{"compound": "HfZr4C5", "space_group": "C2/m", "system": "neutral C vacancy (site 3 of 3), 30-atom cell", "method": "BEEF-vdW", "mean density of states in a window of roughly ±0.4 eV centred on EF [states/eV per atom]": 0.165}